## the reaction Al(N(CH3)2)2Cl* → Al(N(CH3)2)2* + Cl* on Al-terminated D023-ZrAl3(110)
RPBE//rev-vdW-DF2 results
remark: this method puts whole depositions too far uphill
energy of reaction with all species adsorbed separately: -0.09 eV

## CH₃NH* dissociation to CH₂NH* + H* at the (111) surface of platinum
optB88-vdW//rev-vdW-DF2 results
remark: not checked against measurements
energy of reaction with all species adsorbed separately: -0.10 eV

## Si₂H₆* → SiH₃SiH₂* + H* on I-precovered, Si-terminated tetragonal MoSi₂(112) (5.6 I/nm²), A = 1.24 nm²
optB88-vdW//rev-vdW-DF2 results
remark: not checked against measurements; the surface itself rearranges; the layer rearranges into a higher form than its reference, and a lower one may exist; the search may have missed a lower arrangement of the layer
energy of reaction with all species adsorbed separately: 0.11 eV

## cyclo[C(CHCH)CHCHCHCH]* -> cyclo[C(CHC)CHCHCHCH]* + H* on Al-terminated Ni₂Al₃(101̄1)
rev-vdW-DF2 results
remark: not checked against measurements
energy of reaction with all species adsorbed separately: -0.20 eV

## clean In₂O₃(111) slab with the bixbyite structure, ligand transfer O* + SOF2 → O-SOF* + F*, which hands F to a top In atom (originally bonded to 5 O), cell area 1.78 nm²
rev-vdW-DF2//r2SCAN+rVV10 results
remark: not checked against measurements
ΔE from the separated reactants to the product: -0.48 eV

## decomposition of chemisorbed or physisorbed Hf(NH₃)Br₃ to surface-bound Hf(NH₂)Br₃ and H on Hf/N-terminated HfN(100)
rev-vdW-DF2 results
remark: this method puts whole depositions too far uphill
energy of reaction with all species adsorbed separately: -1.70 eV

## decomposition of surface-bound HCHO to surface-bound HCO and H on Ir(111) with 7.8 coadsorbed Cl atoms per nm², A = 1.03 nm²
RPBE//rev-vdW-DF2 results
remark: not checked against measurements; the layer rearranges into a higher form than its reference, and a lower one may exist; an adsorbed state may be short-lived; the search may have missed a lower arrangement of the layer
energy of reaction with all species adsorbed separately: -0.31 eV

## step CH₃OH* → CH₃O* + H* on TMM-precovered Ru(101̄5) (2.2 TMM/nm²), 1.35 nm² cell, tmm: trimethylenemethane
r2SCAN+rVV10//rev-vdW-DF2 results
remark: not checked against measurements; the layer rearranges into a lower form than its reference; the layer has a lower arrangement that the search missed; the search may have missed a lower arrangement of the layer
energy of reaction with all species adsorbed separately: -0.98 eV

## vitreous GeS₂, reaction Ge-S + HCl → Ge-Cl + H-S of one molecule with one Ge-S bond, for cleavage of one 2.34 Å bond selected for a low transition-state energy, where the attacked Ge has 2 S neighbors and the departing S has 2 Ge neighbors, with an Ge–S–Ge angle of 83°
r2SCAN on r2SCAN+rVV10 geometries results
remark: the same calculation in r2SCAN+rVV10 missed its lab check on reaction energies; a learned potential made the glass
energy of reaction from the separated gas molecule and glass, negative when energetically favored: -0.42 eV

## Ge(100)-(2×1) passivated with one F per dimer atom (two per dimer), etch step (*Ge)2(*GeF)GeF + F(g) → (*Ge)2GeF2 + *GeF• (F• breaking the Ge-Ge dimer bond), cell area 1.28 nm²
rev-vdW-DF2//r2SCAN+rVV10 results
remark: not checked against measurements
ΔE from the separated reactants to the product: -3.93 eV

## amorphous Si:H at 10 at.% H concentration (cell composition H₁₂Si₁₀₈), reaction Si-H + HBr → Si-Br + H2 of one molecule with one Si-H bond, averaged over 3 representative bonds
PBE0-D3(BJ) on r2SCAN+rVV10 geometries results
remark: the same calculation in r2SCAN+rVV10 missed its lab check on reaction energies; a learned potential made the glass; some cells of the glass have a lower form
reaction energy (relative to the gas-phase molecule and pristine glass, by-product in the gas phase, negative if exothermic): -0.38 eV

## clean Ta(110), reaction Et* → CH2=CH2* + H* (ligand's decomposition on a metal; following C2H6 → Et* + H), surface supercell of 1.23 nm²
rev-vdW-DF2//r2SCAN+rVV10 results
remark: not checked against measurements
E_rxn: -0.47 eV
ΔEr (product at best site found): -1.00 eV

## elementary step cyclo[CH(SiH₂)CHCHCHCH]_ads → Cp_ads + SiH₂_ads at the silicon-terminated Mo₅Si₃(110) surface
r2SCAN+rVV10//rev-vdW-DF2 results
remark: not checked against measurements
energy of reaction with all species adsorbed separately: 0.58 eV

## CCCHCHCC(a) → CCHCHCC(a) + C(a) on the rhodium (100) surface
optB88-vdW//rev-vdW-DF2 results
remark: not checked against measurements
energy of reaction with all species adsorbed separately: -0.09 eV

## otherwise clean Si₀.₅Ge₀.₅(001)-(2×1) coherently strained to Si (−2.0% strain), reaction BCl* → B* + Cl* (decomposition of an adsorbed fragment; the group's Cl moves to a surface Ge atom that is bonded to its site) bridging neighbouring atoms of two dimers in one row (Si and Si), surface supercell of 2.36 nm²
RPBE//r2SCAN+rVV10 results
remark: not checked against measurements; one random arrangement of the alloy; the reference surface relaxed to a lower form
ΔEr (product at best site found): 0.36 eV

## amorphous InGaZnO4, reaction In-O + HF → In-F + H-O of one molecule with one In-O bond, at one 2.1 Å bond picked for a low product, with the attacked In bonded to 5 O, and the leaving O to 2 In and 2 Zn at angles of 101°, 119° and 128° to the bond
r2SCAN on r2SCAN+rVV10 geometries results
remark: the same calculation in r2SCAN+rVV10 missed its lab check on reaction energies; a learned potential made the glass; the search is unsure in glasses with a metal; the molecule falls apart with no barrier; the attacked bond doesn't fully break
energy of reaction from the separated gas molecule and glass, negative when energetically favored: -1.11 eV

## amorphous MgAl2O4, reaction Al-O + HF → Al-F + H-O of one molecule with one Al-O bond, at one 1.76 Å bond picked for a low transition state, with the attacked Al bonded to 4 O, and the leaving O to 2 Al and 1 Mg at angles of 109° and 151° to the bond
rev-vdW-DF2 on r2SCAN+rVV10 geometries results
remark: the same calculation in r2SCAN+rVV10 missed its lab check on reaction energies; a learned potential made the glass; other bonds change too; the search is unsure in glasses with a metal; the attacked bond doesn't fully break
energy of reaction from the separated gas molecule and glass, negative when energetically favored: -0.63 eV

## amorphous WO3, reaction W-O + NH3 → W-NH2 + H-O of one molecule with one W-O bond, at one 1.69 Å bond picked as typical, with the attacked W bonded to 6 O, and the leaving O to 1 W
r2SCAN+rVV10 results
remark: this method missed its lab check on reaction energies; a learned potential made the glass; its cells are open ones, with large voids; the search is unsure in glasses with a metal; the attacked bond doesn't fully break
energy of reaction from the separated gas molecule and glass, negative when energetically favored: 0.08 eV

## pristine ZrN(100) surface, etch step *NH2 + *NH → *N + NH3(g) (NH3 forming from NH2 and a neighbouring NH; once the site has reacted with 3 HF), cell area 1.36 nm²
r2SCAN+rVV10 results
remark: not checked against measurements; its electronic state is in doubt; the initial surface may have a lower form
ΔE_rxn (to separated products): 1.01 eV
reaction energy excluding product desorption: -0.59 eV

## the reaction SiClOCH3* → SiOCH3* + Cl* on Si-terminated HfSi(210) (axes b < c < a)
rev-vdW-DF2 results
remark: not checked against measurements
energy of reaction with all species adsorbed separately: -0.22 eV

## the reaction Ta(N(CH3)2)4(NH)* + H* → Ta(N(CH3)2)3(NH)* + HN(CH3)2* on N-terminated ε-TaN(10-11)
r2SCAN+rVV10//rev-vdW-DF2 results
remark: this method puts whole depositions too far uphill
energy of reaction with all species adsorbed separately: -1.19 eV

## Si(100)-(2×1), with one Cl on each dimer atom, etch step Cl(g) → Cl (on its neighbour Si), with none of the surface's bonds parted (the first reaction of Cl• near the Si-Si back bond of (*Si)2(*SiCl)SiCl; doped with As; As in place of a subsurface Si, two bonds from the site), 1.18 nm² cell
HSE06-D3(BJ)//r2SCAN+rVV10 results
remark: not checked against measurements; the product is barely a minimum; without the halogen atom's spin-orbit coupling
ΔE from the separated reactants to the product: -2.63 eV

## CHOH(ads) → COH(ads) + H(ads) on Al/Cu-terminated θ-CuAl₂(101)
r2SCAN+rVV10//rev-vdW-DF2 results
remark: not checked against measurements
energy of reaction with all species adsorbed separately: 0.47 eV

## W(110)-(2×1)-O surface (0.5 ML, threefold hollow sites), reaction AlMe3 → AlMe2* + Me* (dissociative adsorption), surface supercell of 1.13 nm²
rev-vdW-DF2//r2SCAN+rVV10 results
remark: not checked against measurements
ΔE_rxn from the separated reactants to the product: -2.09 eV
E_rxn at the most stable site found (product vs. separated reactants): -2.13 eV

## borosilicate glass with four B to 15 Si (modelled as Si30B8O72), reaction Si-O + HCl → Si-Cl + H-O of one molecule with one Si-O bond, mean over 3 typical bonds
r2SCAN on r2SCAN+rVV10 geometries results
remark: the same calculation in r2SCAN+rVV10 missed its lab check on reaction energies; the glass is a bond-switching model
energy of reaction from the separated gas molecule and glass, negative when energetically favored: 1.19 eV

## non-crystalline SiOCN with 11 atom % H (represented by Si₄₀O₄₀N₁₈C₁₀H₁₄), reaction Si-O + HBr → Si-Br + H-O of one molecule with one Si-O bond, attack on Si bonded to 3 O and 1 N, cleaving one typical 1.62 Å bond to O that bridges 2 Si at 120°
r2SCAN+rVV10 results
remark: this method missed its lab check on reaction energies; the glass is a bond-switching model; the attacked bond doesn't fully break
energy of reaction from the separated gas molecule and glass, negative when energetically favored: 1.57 eV

## vitreous GeSe, reaction Ge-Se + H2O → Ge-OH + H-Se of one molecule with one Ge-Se bond, at a typical bond of length 2.37 Å, where the Ge under attack has 2 Se and 2 Ge neighbors and the departing Se has 2 Ge, at 107° to the bond
r2SCAN+rVV10 results
remark: this method missed its lab check on reaction energies; a learned potential made the glass
energy of reaction from the separated gas molecule and glass, negative when energetically favored: 0.95 eV

## β-Si3N4(0001) with 6.0 NH2 and 6.0 NH per nm², reaction N-H* + N-Ti(NMe2)3* → (N)2Ti(NMe2)2* + HNMe2 (later ligand exchange; following N-H* + Ti(NMe2)4 → N-Ti(NMe2)3* + HNMe2; the grafted Ti is bonded to one NH of the surface), 1.50 nm² cell
HSE06-D3(BJ)//r2SCAN+rVV10 with a ωB97M-V cluster correction results
remark: not checked against measurements; may be largely strain
reaction energy ΔE with the products at infinite separation: 0.55 eV
ΔE_rxn to the adsorbed products, prior to product desorption: 0.17 eV
ΔE for desorption of the volatile product: 0.38 eV

## ZrF₂* ⟶ ZrF* + F* on the Si-terminated ZrSi₂(021) surface (c < a < b)
r2SCAN+rVV10//rev-vdW-DF2 results
remark: this method puts whole depositions too far uphill
energy of reaction with all species adsorbed separately: 0.23 eV

## loss of one O atom from adsorbed CH₃CO to the surface, forming CH₃C* and O*, on Al-terminated NiAl(100)
optB88-vdW//rev-vdW-DF2 results
remark: not checked against measurements
energy of reaction with all species adsorbed separately: -0.82 eV

## decomposition of surface-bound BH₃ to surface-bound BH₂ and H on Mo(321) with 10.8 coadsorbed F atoms per nm², A = 1.11 nm²
rev-vdW-DF2 results
remark: not checked against measurements; the layer rearranges into a higher form than its reference, and a lower one may exist
energy of reaction with all species adsorbed separately: -0.03 eV

## clean Sc₂O₃(111) slab with the bixbyite structure, ligand transfer O* + SOCl2 → O-SOCl* + Cl*, which hands Cl to a top Sc atom (originally bonded to 5 O), cell area 1.67 nm²
r2SCAN+rVV10 results
remark: not checked against measurements; the ligand ends on another atom
ΔE from the separated reactants to the product: -3.21 eV
reaction energy ΔE = E(product) − E(separated reactants), most favorable site found: -3.42 eV